## rhombohedral AlZnAsSe (space group R3m, No. 160)
r2SCAN results
D_calc: 4.49 g/cc
decomposition energy (negative if stable): 1 meV per atom
atomization energy per atom: 3.35 eV/atom

## orthorhombic Ni3Ge (space group Pmmn, No. 59)
r2SCAN results
D_calc: 9.36 g/cc
decomposition energy (negative if stable): 38 meV per atom
atomization energy per atom: 4.67 eV/atom
density of states at the Fermi level: 0.57 per eV per atom

## tetragonal palladium(II) oxide chloride (space group I4_1/amd, No. 141)
r2SCAN results
D_calc: 4.97 g/cc
decomposition energy (negative if stable): 26 meV per atom
atomization energy per atom: 3.34 eV/atom

## monoclinic trivanadium heptaoxide (space group C2/c, No. 15)
r2SCAN+U results
D_calc: 3.59 g/cc
decomposition energy (negative if stable): 1 meV per atom
expt.: density = 3.46 g/cm³ (single crystal, macroscopic density)

## FeSi-type ruthenium monosilicide (space group P2_13, No. 198)
r2SCAN results
D_calc: 8.24 g/cc
decomposition energy (negative if stable): -77 meV per atom
atomization energy per atom: 6.14 eV/atom
expt.: density = 8.3 g/cm³ (cubic, T^4)

## RuO4 (space group C2/c)
optB86b-vdW results
D_calc: 3.55 g/cc
decomposition energy (negative if stable): 16 meV per atom
expt.: density = 3.29 g/cm³ (monoclinic, 298 K)

## hexagonal BeSc2Si3 (space group P6/mmm, No. 191)
r2SCAN results
D_calc: 3.24 g/cc
decomposition energy (negative if stable): 42 meV per atom
atomization energy per atom: 4.88 eV/atom
density of states at the Fermi level: 0.18 per eV per atom

## rhombohedral Sn2Pt3S2 (space group R-3m, No. 166)
r2SCAN results
D_calc: 10.30 g/cc
atomization energy per atom: 4.59 eV/atom
density of states at the Fermi level: 0.191 per eV per atom

## orthorhombic ZnSb2 (space group Pna2_1, No. 33)
r2SCAN results
D_calc: 5.49 g/cc
decomposition energy (negative if stable): 10 meV per atom
atomization energy per atom: 2.27 eV/atom

## monoclinic FeTl3S4 (space group C2, No. 5)
r2SCAN results
D_calc: 6.52 g/cc
decomposition energy (negative if stable): 67 meV per atom
atomization energy per atom: 3.22 eV/atom

## monoclinic Ta3TiCu2O11 (space group Cc, No. 9)
r2SCAN+U results
D_calc: 7.23 g/cc
decomposition energy (negative if stable): 79 meV per atom

## orthorhombic SnRb5P3 (space group Pnma, No. 62)
r2SCAN results
D_calc: 3.21 g/cc
decomposition energy (negative if stable): 14 meV per atom
atomization energy per atom: 2.35 eV/atom

## tetragonal BiInCs2 (space group I4_1cd, No. 110)
r2SCAN+rVV10 results
D_calc: 5.28 g/cc
decomposition energy (negative if stable): 81 meV per atom
atomization energy per atom: 2.12 eV/atom

## trigonal ordered Ge0.75Si0.25 (space group P3m1, No. 156)
r2SCAN results
D_calc: 4.64 g/cc
decomposition energy (negative if stable): 25 meV per atom
atomization energy per atom: 4.05 eV/atom

## tetragonal RuTh3AsO5 (space group P4/nmm, No. 129)
r2SCAN results
D_calc: 10.14 g/cc
decomposition energy (negative if stable): 13 meV per atom
atomization energy per atom: 7.44 eV/atom
density of states at the Fermi level: 0.30 per eV per atom

## rhombohedral GaY4S3 (space group R-3m, No. 166)
PBEsol results
D_calc: 5.06 g/cc
decomposition energy (negative if stable): 37 meV per atom
density of states at the Fermi level: 0.41 per eV per atom

## monoclinic GaKTe2 (space group C2/c, No. 15)
r2SCAN+rVV10 results
D_calc: 4.31 g/cc
atomization energy per atom: 3.06 eV/atom

## monoclinic InSe2 (space group C2/m, No. 12)
r2SCAN+rVV10 results
D_calc: 5.78 g/cc
decomposition energy (negative if stable): 49 meV per atom
atomization energy per atom: 3.20 eV/atom

## orthorhombic beryllium dihydride (space group Cmce, No. 64)
rev-vdW-DF2 results
D_calc: 0.96 g/cc
decomposition energy (negative if stable): 122 meV per atom
expt.: BeH2 (amorphous): density = 0.65 g/cm³ (298 K)

## orthorhombic GaCs3Sb2 (space group Immm, No. 71)
r2SCAN results
D_calc: 3.92 g/cc
decomposition energy (negative if stable): 6 meV per atom
atomization energy per atom: 2.24 eV/atom

## tetragonal Al4Ag8La (space group I4/mmm, No. 139)
r2SCAN results
D_calc: 7.84 g/cc
decomposition energy (negative if stable): -3 meV per atom
atomization energy per atom: 3.39 eV/atom
density of states at the Fermi level: 0.35 per eV per atom

## NaAgI2 (space group P4/mmm)
r2SCAN+rVV10 results
D_calc: 5.36 g/cc
atomization energy per atom: 2.65 eV/atom

## cubic trifluoramine (space group P2_13, No. 198)
r2SCAN+rVV10 results
D_calc: 2.12 g/cc
decomposition energy (negative if stable): 10 meV per atom
atomization energy per atom: 2.43 eV/atom

## monoclinic Rh3HoO6 (space group C2/m, No. 12)
r2SCAN results
D_calc: 7.70 g/cc
decomposition energy (negative if stable): 65 meV per atom